First-principles data

amorphous SiN0.613 (mass density 2.305 g cm⁻³) by r2SCAN+rVV10 (remark: a learned potential made the glass) -> specific heat capacity in the harmonic approximation at 100 K 0.219 J/g·K, specific heat capacity in the harmonic approximation at 150 K 0.384 J/g·K, specific heat capacity in the harmonic approximation at 200 K 0.523 J/g·K, specific heat capacity in the harmonic approximation at 250 K 0.634 J/g·K, specific heat capacity in the harmonic approximation at room temperature 0.722 J/g·K, specific heat capacity in the harmonic approximation at 400 K 0.843 J/g·K
amorphous Al41Hf34Si25 oxide by r2SCAN+rVV10 (remark: a learned potential made the glass) -> specific heat capacity in the harmonic approximation at 500 K 0.547 J/g·K, specific heat capacity in the harmonic approximation at 600 K 0.574 J/g·K
amorphous Hf32.4Lu7.1O30.2N30.2 by r2SCAN+rVV10 (remark: a learned potential made the glass) -> specific heat capacity in the harmonic approximation at 500 K 0.281 J/g·K, specific heat capacity in the harmonic approximation at 600 K 0.290 J/g·K
amorphous Ta44Zr33Al23 oxide by r2SCAN+rVV10 (remark: a learned potential made the glass) -> specific heat capacity in the harmonic approximation at 500 K 0.452 J/g·K, specific heat capacity in the harmonic approximation at 600 K 0.469 J/g·K
amorphous Ta19.7Ba6.6La3.3Si3.3O67.2 by r2SCAN+rVV10 (remark: a learned potential made the glass) -> specific heat capacity in the harmonic approximation at 100 K 0.144 J/g·K, specific heat capacity in the harmonic approximation at 150 K 0.202 J/g·K, specific heat capacity in the harmonic approximation at 200 K 0.246 J/g·K, specific heat capacity in the harmonic approximation at 250 K 0.280 J/g·K, specific heat capacity in the harmonic approximation at room temperature 0.306 J/g·K, specific heat capacity in the harmonic approximation at 400 K 0.341 J/g·K
amorphous Si62Ca23B15 oxide by r2SCAN+rVV10 (remark: a learned potential made the glass) -> specific heat capacity in the harmonic approximation at 100 K 0.290 J/g·K, specific heat capacity in the harmonic approximation at 150 K 0.441 J/g·K, specific heat capacity in the harmonic approximation at 200 K 0.564 J/g·K, specific heat capacity in the harmonic approximation at 250 K 0.665 J/g·K, specific heat capacity in the harmonic approximation at room temperature 0.749 J/g·K, specific heat capacity in the harmonic approximation at 400 K 0.876 J/g·K
amorphous GaGeSe (atomic ratio Ga:Ge:Se = 30:39:31) by r2SCAN+rVV10 (remark: a learned potential made the glass) -> specific heat capacity in the harmonic approximation at 500 K 0.331 J/g·K, specific heat capacity in the harmonic approximation at 600 K 0.333 J/g·K
amorphous Si23.4Al9.2Ca5.8O51.7N9.9 by r2SCAN+rVV10 (remark: a learned potential made the glass) -> specific heat capacity in the harmonic approximation at 500 K 0.953 J/g·K, specific heat capacity in the harmonic approximation at 600 K 1.01 J/g·K
amorphous In91Mg9 oxide by r2SCAN+rVV10 (remark: a learned potential made the glass) -> specific heat capacity in the harmonic approximation at 500 K 0.430 J/g·K, specific heat capacity in the harmonic approximation at 600 K 0.442 J/g·K
amorphous Lu13.1Hf12.1Ti10.3O64.5 by r2SCAN+rVV10 (remark: a learned potential made the glass) -> specific heat capacity in the harmonic approximation at 100 K 0.136 J/g·K, specific heat capacity in the harmonic approximation at 150 K 0.201 J/g·K, specific heat capacity in the harmonic approximation at 200 K 0.252 J/g·K, specific heat capacity in the harmonic approximation at 250 K 0.290 J/g·K, specific heat capacity in the harmonic approximation at room temperature 0.318 J/g·K, specific heat capacity in the harmonic approximation at 400 K 0.353 J/g·K
amorphous WNi (atomic ratio W:Ni = 67:33) by r2SCAN meta-GGA (remark: a learned potential made the glass; some cells are partly ordered) -> specific heat capacity in the harmonic approximation at 500 K 0.172 J/g·K, specific heat capacity in the harmonic approximation at 600 K 0.173 J/g·K
amorphous Si39.8O21.7N38.6 by r2SCAN+rVV10 (remark: a learned potential made the glass) -> specific heat capacity in the harmonic approximation at 500 K 0.960 J/g·K, specific heat capacity in the harmonic approximation at 600 K 1.03 J/g·K